Relaxed structures from a DFT study of interstitial Cl in amorphous Ga-Zn oxide (Ga:Zn = 2:1)

They can include metastable forms and reference structures, such as a clean host or a free molecule. Learned potentials proposed many of the starting structures, and made any amorphous part.

A periodic cell (ClGa48O96Zn24, charge -1), relaxed in r2SCAN:
169
Lattice="12.7984 0 0 0 12.7984 0 0 0 12.7984" pbc="T T T"
Ga 6.513 0.438 0.011
O 0.555 0.575 0.135
Ga 8.273 3.228 0.058
Ga 12.582 4.755 0.137
O 7.659 9.281 0.144
O 10.37 1.507 0.433
O 6.613 4.177 0.445
Ga 9.592 12.617 0.744
Zn 12.567 7.915 0.777
O 5.223 11.091 0.778
O 9.005 6.577 0.931
Ga 3.435 1.401 0.976
O 9.705 4.054 1.034
Ga 4.581 7.5 1.05
O 5.305 1.441 1.126
O 12.369 3.145 1.229
Zn 3.046 4.596 1.194
Zn 7.206 5.874 1.242
O 7.757 12.661 1.256
Zn 9.042 8.517 1.367
Ga 6.485 9.953 1.438
O 12.096 6.011 1.549
O 2.491 2.804 1.697
O 10.947 8.851 1.669
Ga 10.671 2.693 1.816
Ga 6.005 3.013 1.822
O 2.736 12.748 1.825
O 3.875 6.146 2.05
Zn 0.838 12.565 1.968
O 7.751 2.582 2.126
Zn 10.281 5.597 2.147
O 10.609 12.053 2.116
O 5.628 8.495 2.245
O 1.078 7.837 2.274
Zn 4.013 11.494 2.283
Ga 11.436 10.511 2.433
O 0.48 10.705 2.478
Ga 0.913 2.788 2.603
O 7.575 10.506 2.834
O 4.808 3.761 2.985
Ga 7.158 12.309 2.964
O 0.218 1.19 3.092
O 6.714 5.818 3.064
Ga 0.481 6.273 3.133
Ga 1.61 9.369 3.101
O 3.403 9.826 3.072
O 0.557 4.392 3.423
O 10.292 2.301 3.539
O 8.665 8.07 3.478
O 5.386 12.289 3.455
Ga 4.927 5.699 3.575
Zn 10.607 8.139 3.636
Ga 8.451 2.332 3.802
Ga 4.784 8.949 3.934
O 9.638 5.396 3.967
O 8.069 0.523 4.136
Ga 8.059 6.38 4.155
O 10.944 9.942 4.159
Zn 11.585 1.084 4.333
O 11.894 6.932 4.257
O 4.554 7.29 4.629
Zn 7.744 9.478 4.553
Ga 4.09 3.211 4.651
O 1.632 6.212 4.707
O 2.284 2.945 4.757
O 1.595 9.21 4.946
Ga 4.585 0.01 5.004
O 2.775 12.516 4.951
O 7.766 3.354 5.106
O 5.881 9.841 5.087
O 5.135 1.808 5.202
Ga 1.18 4.447 5.289
O 4.503 4.898 5.277
Ga 10.981 5.681 5.256
Zn 1.821 1.228 5.712
Zn 2.031 10.946 5.718
O 10.581 12.351 5.662
Zn 8.605 12.46 5.742
O 7.406 6.791 5.756
Ga 1.48 7.648 5.842
Ga 11.219 10.57 5.813
O 12.724 1.414 5.91
O 12.114 4.414 5.88
Ga 6.759 2.387 6.224
Ga 4.306 6.456 6.306
O 8.024 10.644 6.358
O 0.099 11.052 6.354
O 10.196 6.659 6.64
O 5.111 12.286 6.679
Ga 6.064 10.703 6.823
O 7.739 0.949 6.913
Ga 11.655 0.381 6.964
O 1.833 4.574 7.088
O 2.829 7.238 7.069
O 0.176 7.419 7.14
Ga 8.416 6.434 7.188
O 10.502 9.595 7.207
Zn 11.555 3.344 7.327
O 2.782 1.658 7.428
O 10.531 1.762 7.467
O 5.727 2.967 7.59
Ga 11.296 7.953 7.551
Zn 4.657 1.27 7.69
O 5.062 9.305 7.721
O 2.422 10.773 7.669
O 5.427 6.362 7.773
Ga 0.627 10.894 8.142
Ga 8.988 1.166 8.241
Ga 2.082 3.146 8.178
Zn 1.492 6.228 8.157
Ga 8.655 10.735 8.223
O 8.092 5.013 8.274
O 7.946 7.896 8.306
O 12.498 12.509 8.442
Zn 6.087 4.649 8.454
Ga 6.068 7.935 8.489
O 6.833 11.229 8.55
O 0.263 2.788 8.716
O 9.605 12.264 8.682
Ga 3.585 9.903 8.76
O 10.808 4.3 8.987
O 10.896 7.537 9.297
O 8.379 2.366 9.419
O 0.236 9.671 9.355
Ga 0.166 1.104 9.544
Ga 9.056 4.067 9.528
O 5.211 1.008 9.605
Ga 9.225 8.136 9.697
O 0.792 5.561 9.841
Ga 5.749 12.025 9.809
O 2.785 3.383 9.871
Ga 12.344 4.16 9.944
O 2.731 8.685 9.897
O 8.899 9.907 9.894
O 1.752 0.528 10.145
O 4.311 10.949 10.104
Zn 6.601 2.314 10.25
O 6.125 4.191 10.321
O 5.705 8.114 10.276
Zn 3.46 1.637 10.413
Zn 10.574 12.136 10.448
Zn 12.345 7.064 10.543
O 11.531 1.037 10.656
O 3.862 5.955 10.851
Ga 3.954 7.749 10.879
Ga 1.153 9.53 10.933
O 8.69 7.186 11.132
Ga 2.546 4.681 11.195
O 8.875 4.336 11.371
Zn 8.051 10.704 11.503
O 6.543 11.978 11.45
O 12.579 3.355 11.552
Zn 6.969 7.838 11.701
Ga 5.346 4.889 11.794
O 11.413 5.766 11.755
O 0.525 8.06 11.835
Ga 1.807 12.586 11.841
Cl 11.891 10.736 11.863
O 2.127 10.791 11.905
O 9.326 12.015 11.889
O 7.394 1.854 12.014
O 3.446 0.686 12.087
Ga 9.62 5.876 12.064
Zn 4.083 10.566 12.063
Ga 12.042 1.71 12.318
O 3.928 3.869 12.385
O 3.928 8.568 12.539
O 1.57 5.148 12.711
O 5.874 6.583 12.749

A periodic cell (ClGa48O96Zn24, charge -1), relaxed in HSE06:
169
Lattice="12.7984 0 0 0 12.7984 0 0 0 12.7984" pbc="T T T"
Ga 6.55 0.481 0.024
Ga 8.271 3.269 0.023
O 0.55 0.571 0.137
Ga 12.574 4.758 0.125
O 7.647 9.278 0.16
O 10.387 1.483 0.437
O 6.615 4.179 0.443
Zn 12.581 7.907 0.78
O 5.197 11.041 0.799
Ga 9.595 12.609 0.754
O 9.003 6.571 0.91
Ga 3.44 1.395 0.982
O 9.694 4.035 1.02
Ga 4.584 7.488 1.05
O 5.311 1.459 1.106
O 12.35 3.152 1.222
Zn 3.04 4.595 1.183
Zn 7.204 5.873 1.24
O 7.76 12.662 1.27
Zn 9.054 8.511 1.359
O 12.101 6.002 1.544
Ga 6.474 9.936 1.454
O 2.496 2.801 1.691
O 10.954 8.847 1.656
Ga 10.655 2.679 1.803
Ga 6.014 3.018 1.825
O 2.753 12.755 1.843
O 3.883 6.136 2.046
Zn 0.856 12.568 1.975
O 7.743 2.579 2.144
Zn 10.281 5.586 2.118
O 10.603 12.024 2.11
O 1.077 7.833 2.29
O 5.613 8.482 2.254
Zn 4.013 11.486 2.303
Ga 11.46 10.503 2.408
O 0.5 10.696 2.45
Ga 0.905 2.795 2.565
O 7.551 10.496 2.851
O 4.818 3.762 2.984
Ga 7.16 12.299 2.974
O 0.226 1.205 3.078
O 6.717 5.825 3.062
Ga 0.476 6.268 3.134
Ga 1.604 9.365 3.117
O 3.395 9.823 3.109
O 0.593 4.392 3.403
O 10.287 2.291 3.525
O 8.678 8.069 3.472
O 5.391 12.297 3.458
Ga 4.933 5.697 3.569
Zn 10.622 8.156 3.641
Ga 8.449 2.311 3.805
O 9.636 5.386 3.941
Ga 4.777 8.941 3.942
O 8.074 0.505 4.146
Ga 8.073 6.378 4.14
O 11.022 9.941 4.137
O 11.878 6.904 4.244
Zn 11.608 1.127 4.335
Ga 4.102 3.218 4.649
O 4.555 7.282 4.625
Zn 7.713 9.437 4.562
O 1.623 6.207 4.707
O 2.304 2.953 4.774
Ga 4.587 0.028 4.996
O 1.573 9.21 4.961
O 2.785 12.518 4.959
O 7.784 3.334 5.115
O 5.871 9.826 5.104
O 5.145 1.818 5.196
Ga 10.976 5.646 5.232
Ga 1.185 4.441 5.279
O 4.516 4.901 5.27
Zn 1.839 1.237 5.713
O 7.442 6.826 5.735
Zn 2.045 10.946 5.736
O 10.587 12.316 5.679
O 12.113 4.379 5.844
Ga 1.492 7.637 5.843
Ga 11.271 10.552 5.796
Zn 8.624 12.447 5.755
O 12.736 1.4 5.908
Ga 6.769 2.375 6.224
Ga 4.316 6.451 6.298
O 7.989 10.659 6.435
O 0.121 11.112 6.363
O 10.207 6.591 6.64
O 5.109 12.301 6.664
Ga 6.036 10.716 6.834
Ga 11.678 0.35 6.948
O 7.763 0.955 6.913
O 1.821 4.558 7.085
O 2.842 7.224 7.058
O 0.195 7.377 7.133
O 10.576 9.517 7.117
Ga 8.422 6.434 7.176
Zn 11.569 3.332 7.322
O 2.785 1.662 7.441
O 10.558 1.74 7.457
Ga 11.311 7.9 7.516
O 5.742 2.956 7.589
Zn 4.66 1.272 7.698
O 5.069 9.318 7.749
O 2.431 10.774 7.687
O 5.444 6.365 7.755
Zn 1.494 6.208 8.145
Ga 0.635 10.906 8.149
Ga 9.009 1.193 8.234
Ga 2.075 3.143 8.18
O 8.097 5.013 8.257
O 7.943 7.877 8.303
Ga 8.528 10.837 8.296
Zn 6.099 4.648 8.445
Ga 6.071 7.931 8.487
O 12.482 12.503 8.457
O 6.744 11.299 8.586
O 0.263 2.782 8.721
O 9.566 12.29 8.724
Ga 3.587 9.91 8.785
O 10.818 4.292 8.982
O 10.893 7.553 9.276
O 8.39 2.388 9.408
O 0.258 9.681 9.357
Ga 0.152 1.1 9.542
Ga 9.065 4.084 9.512
O 5.185 1.036 9.631
Ga 9.231 8.169 9.663
O 0.781 5.56 9.837
O 2.764 3.395 9.873
Ga 12.35 4.155 9.94
O 2.738 8.688 9.908
O 8.825 9.918 9.887
Ga 5.689 12.06 9.875
O 4.287 10.949 10.145
O 1.734 0.532 10.152
Zn 6.61 2.328 10.236
O 6.124 4.202 10.318
O 5.704 8.105 10.271
Zn 3.431 1.652 10.428
Zn 12.341 7.066 10.531
Zn 10.562 12.153 10.468
O 11.532 1.041 10.665
O 3.86 5.956 10.842
Ga 3.957 7.746 10.877
Ga 1.147 9.531 10.939
O 8.713 7.238 11.12
Ga 2.548 4.69 11.193
O 8.869 4.38 11.349
Zn 8.025 10.712 11.535
O 6.527 12.008 11.487
O 12.557 3.358 11.552
Zn 6.975 7.838 11.693
Ga 5.342 4.898 11.784
O 11.409 5.777 11.753
O 0.51 8.066 11.829
Cl 11.878 10.729 11.849
Ga 1.795 12.587 11.841
O 2.101 10.794 11.919
O 9.32 11.998 11.909
O 7.423 1.875 12.004
Ga 9.621 5.915 12.033
O 3.416 0.698 12.096
Zn 4.047 10.537 12.098
Ga 12.045 1.709 12.321
O 3.929 3.886 12.374
O 3.913 8.538 12.543
O 1.563 5.137 12.699
O 5.877 6.582 12.742
